First-principles data

According to r²SCAN, tetragonal AgAu5Pt2 (space group I4/mmm) (-3% axial strain along [110] at fixed cross-section) has a softest optical mode frequency at q = 0 (negative if unstable) of 57.73 cm-1.

At the MACE-MPA-0 (machine-learned potential) level, hexagonal Fe3InSn2 (space group P6/mmm) (remark: not the ground state) shows a softest optical mode frequency at q = 0 (negative if unstable) of 51.73 cm-1.

According to r²SCAN, RuCuGa2 (space group P4/mmm) has a softest optical mode frequency at q = 0 (negative if unstable) of 76.29 cm-1.

At the B3LYP level, RbCl2F (space group P4/mmm) (-0.5% uniaxial strain along [100]) shows a softest optical mode frequency at q = 0 (negative if unstable) of 57.73 cm-1.

At the SevenNet-0 (machine-learned potential) level, cubic O4PbSr3 (space group Pm-3m) shows a softest optical mode frequency at q = 0 (negative if unstable) of -222.0 cm-1.

According to HSE06, monoclinic GeMoPt (space group P21/m) has a softest optical mode frequency at q = 0 (negative if unstable) of 84.83 cm-1.

At the PBEsol level, Na2PdC2 (space group P-3m1) (-2.4% uniaxial strain along [0001]) shows a softest optical mode frequency at q = 0 (negative if unstable) of 85.65 cm-1.

At the r²SCAN level, trigonal Ge3S2Se4Sn3 (space group P-3m1) shows a softest optical mode frequency at q = 0 (negative if unstable) of -140.3 cm-1.